DFT results

Q: What does HSE give for a neutral Te vacancy (site 2 of 2) in Hg4SeTe3 (Pmn21) (32-atom cell, from the pure elements) (remark: doubtful: it includes the strain energy of another functional's geometry)?
A: The E_f is 1.31 eV.

Q: What does r²SCAN give for the V(Pt)^{0} defect in La2PtSi2 (lanthanum platinum silicide) (C2/m) (vs. pure elements, 30 atoms/cell)?
A: The E_f is 2.97 eV.

Task: estimate the HSE result for the La(Zr)^{0} defect in LaZrAs (lanthanum zirconium arsenide) (P4/nmm) (vs. pure elements, 24 atoms/cell) (remark: doubtful: it includes the strain energy of another functional's geometry).
Answer: E_f 1.02 eV

Q: What does optPBE-vdW give for the F(i)^{0} defect in Ag2HgSe2 (silver mercury selenide) (C2/m) (vs. pure elements, 35 atoms/cell) (remark: doubtful: it includes the strain energy of another functional's geometry)?
A: The E_f is -1.76 eV.

Q: What does MS0 give for the Na(Fe)^{0} defect in NaAcFeH6 (sodium actinium iron hydride) (P3m1) (vs. pure elements, 54 atoms/cell) (remark: doubtful: it includes the strain energy of another functional's geometry)?
A: The E_f is 2.46 eV.

Q: What does HSE give for the V(Fe)^{0} defect in Fe-Pt-Cu compound FePt6Cu (Fm-3m) (vs. pure elements, 32 atoms/cell) (remark: not the ground state; doubtful: it includes the strain energy of another functional's geometry)?
A: The E_f is 2.72 eV.

Task: estimate the r2SCAN+SOC result for the V(Hf)^{0} defect (site 4 of 4) in Hf4PtSe6Te4 (P3m1) (vs. pure elements, 45 atoms/cell) (remark: doubtful: it includes the strain energy of another functional's geometry).
Answer: E_f 4.85 eV

Task: estimate the HSE result for the V(N)^{0} defect (next to 3 Al and 1 In) in InAlN2 (indium aluminum nitride) (P3m1) (vs. pure elements, 36 atoms/cell) (remark: doubtful: it includes the strain energy of another functional's geometry).
Answer: E_f 4.23 eV

Q: What does SevenNet-l3i5 (machine-learned potential) give for the V(Co)^{0} defect (site 1 of 3) in Nb-W-Mo-Co compound NbWMoCo5 (Amm2) (vs. pure elements, 32 atoms/cell)?
A: The E_f is 1.14 eV.

Task: estimate the GGA-PBEsol result for the P(N)^{0} defect in Ga4NP2As (Pmm2) (vs. pure elements, 32 atoms/cell).
Answer: E_f -0.87 eV

Task: estimate the r2SCAN-L result for the C(i)^{0} defect in HfZrCS (P-3m1) (vs. pure elements, 32 atoms/cell) (remark: doubtful: it includes the strain energy of another functional's geometry).
Answer: E_f 2.78 eV

Q: What does r2SCAN+D3(BJ) give for the V(F)^{0} defect (site 2 of 3) in PtInF6 (platinum indium fluoride) (P-1) (vs. pure elements, 32 atoms/cell)?
A: The E_f is 2.39 eV.

Task: estimate the r2SCAN+D3(BJ) result for the V(As)^{0} defect (site 2 of 7) in InGa4Al2As7 (indium gallium aluminum arsenide) (R3m) (vs. pure elements, 42 atoms/cell) (remark: doubtful: it includes the strain energy of another functional's geometry).
Answer: E_f 4.57 eV

Q: What does GGA-PBEsol give for a neutral Cr vacancy in HCrO2 (Cc) (32-atom cell, from the pure elements)?
A: The E_f is 3.70 eV.

Task: estimate the r²SCAN result for the C(i)^{0} defect in Hf2AsP (R3m) (vs. pure elements, 52 atoms/cell).
Answer: E_f 2.85 eV

Q: What does LDA give for the Vac(Mo)^{0} defect in V-Mo-Mn compound V2MoMn (P4/mmm) (vs. pure elements, 32 atoms/cell) (remark: doubtful: it includes the strain energy of another functional's geometry)?
A: The E_f is 3.36 eV.